Calculated properties

UOI (space group C2/m) was studied in r²SCAN+rVV10, where its magnetic moment equals 0.00 Bohr magnetons per atom.
Within r²SCAN+rVV10, LaGdPI2 (space group P3m1) is found to have a magnetic moment of 0.00 Bohr magnetons per atom.
Ca2FePtO6 (space group P21/c) was studied in r²SCAN+U, where its magnetic moment equals 0.00 Bohr magnetons per atom.
Within r2SCAN, La4Ag2GaAl (space group R-3m) is found to have a magnetic moment of 0.07 Bohr magnetons per atom.
Within r2SCAN, Ti6Fe5Cu (space group Immm) is found to have a magnetic moment of 0.13 Bohr magnetons per atom.
CeAm3O8 (space group R-3m) was studied in r2SCAN, where its magnetic moment equals 1.25 Bohr magnetons per atom.
BaMnF4 (space group I41/amd) was studied in r²SCAN+U, where its magnetic moment equals 0.00 Bohr magnetons per atom.
NiVO4 (space group Imma) was studied in r²SCAN+U, where its magnetic moment equals 0.00 Bohr magnetons per atom.
Within r2SCAN, YFe5P3 (space group Pnma) is found to have a magnetic moment of 0.00 Bohr magnetons per atom.
Within r2SCAN, Ni5Ge (space group C2/m) is found to have a magnetic moment of 0.31 Bohr magnetons per atom.
Rh3Cu5 (space group Cmmm) was studied in r2SCAN, where its magnetic moment equals 0.28 Bohr magnetons per atom.
Ti2MnCu (space group P4/mmm) was studied in r2SCAN, where its magnetic moment equals 0.00 Bohr magnetons per atom.
Mg6MnS8 (space group Fm-3m) was studied in r2SCAN, where its magnetic moment equals 0.00 Bohr magnetons per atom.
Within r2SCAN, YPa4S5 (space group I4/m) is found to have a magnetic moment of 0.08 Bohr magnetons per atom.
La2MnRh4Ge3 (space group P-4m2) was studied in r2SCAN, where its magnetic moment equals 0.00 Bohr magnetons per atom.
Ni4Sn (space group Imma) was studied in r2SCAN, where its magnetic moment equals 0.28 Bohr magnetons per atom.
Within r²SCAN+U, BaMgNiF6 (space group P-31c) is found to have a magnetic moment of 0.22 Bohr magnetons per atom.
Within r²SCAN+U+rVV10, HgMnI2 (space group R-3m) is found to have a magnetic moment of 0.00 Bohr magnetons per atom.
TiCo2Ni (space group P4/mmm) was studied in r2SCAN, where its magnetic moment equals 0.45 Bohr magnetons per atom.
K2CoV2O7 (space group P-421m) was studied in r²SCAN+U, where its magnetic moment equals 0.25 Bohr magnetons per atom.
Within r²SCAN+rVV10, Cs2NaNpBr6 (space group Fm-3m) is found to have a magnetic moment of 0.40 Bohr magnetons per atom.
Within r²SCAN+rVV10, Pa(HPO3)2 (space group P-3m1) is found to have a magnetic moment of 0.09 Bohr magnetons per atom.
Within r²SCAN+U, SrCuW2O8 (space group P-1) is found to have a magnetic moment of 0.00 Bohr magnetons per atom.
Within r²SCAN+rVV10, AuInCrTe3 (space group Cmcm) is found to have a magnetic moment of 0.00 Bohr magnetons per atom.
Within r²SCAN+rVV10, RbNpSe2 (space group R-3m) is found to have a magnetic moment of 1.00 Bohr magnetons per atom.
MgCrTiS4 (space group Imma) was studied in r2SCAN, where its magnetic moment equals 0.57 Bohr magnetons per atom.
Within r2SCAN, MgCo4As2 (space group P42/mnm) is found to have a magnetic moment of 0.71 Bohr magnetons per atom.
Within r2SCAN, Ru2MnSi (space group P4/mmm) is found to have a magnetic moment of 0.76 Bohr magnetons per atom.
RbCoNp2S4 (space group Cmcm) was studied in r2SCAN, where its magnetic moment equals 0.75 Bohr magnetons per atom.
Within r2SCAN, TiTa2Sn (space group Cmcm) is found to have a magnetic moment of 0.00 Bohr magnetons per atom.
Within r2SCAN, Ti5VPd4 (space group P4/mmm) is found to have a magnetic moment of 0.11 Bohr magnetons per atom.
Within r2SCAN, TaFe4Au (space group F-43m) is found to have a magnetic moment of 1.50 Bohr magnetons per atom.